Crystal; Symmetry; System; Theory; Remark; Defect formation energy [eV]
Hf2GeSiO8; I-4; neutral Hf vacancy (site 2 of 2), 24-atom cell, from the pure elements; MACE-MPA-0 (machine-learned potential); -; 16.83
In2Al3SbAs4; P1; neutral Al vacancy (site 1 of 3), 30-atom cell, from the pure elements; GGA-PBE; -; 1.93
NbW3S8; Pmm2; neutral S vacancy (site 1 of 4), 24-atom cell, from the pure elements; SevenNet-0 (machine-learned potential); doubtful: it includes the strain energy of another functional's geometry; 3.01
Al2PAs; #160; V(Al)^{0} (next to 3 As and 1 P), 52-atom cell, from the pure elements; GGA-PBEsol; doubtful: it includes the strain energy of another functional's geometry; 3.90
Ga4Al3As7 (gallium aluminum arsenide); #160; Ga(As)^{0} (site 6 of 7), 56-atom cell, from the pure elements; LDA; doubtful: it includes the strain energy of another functional's geometry; 2.60
MgCdIn4O8 (magnesium cadmium indium oxide); #216; Mg(In)^{0}, 28-atom cell, from the pure elements; r²SCAN; doubtful: it includes the strain energy of another functional's geometry; -0.04
wurtzite ZnS; -; V(Zn)^{0}, 36-atom cell, Zn-rich; GGA-PBE; -; 4.04
LiGaS2 (lithium gallium sulfide); #160; V(Ga)^{0}, 28-atom cell, from the pure elements; PBE+D3; doubtful: it includes the strain energy of another functional's geometry; 4.57
W2Mo2Te5SSe2; #8; F(i)^{0}, 24-atom cell, from the pure elements; LDA; doubtful: it includes the strain energy of another functional's geometry; -1.90
HfTa4C5 (hafnium tantalum carbide); #71; V(Ta)^{0} (site 1 of 2), 30-atom cell, from the pure elements; PET-OMat-S (machine-learned potential); -; 4.14
Hg2Mg4Se3Te3; #156; Mg(Hg)^{0} (next to 4 Te), 48-atom cell, from the pure elements; PBE+D3(BJ); doubtful: it includes the strain energy of another functional's geometry; -1.50
chalcopyrite MgGeP2; -; V(Mg)^{0}, 32-atom cell, from the pure elements; MACE-MPA-0 (machine-learned potential); -; 2.28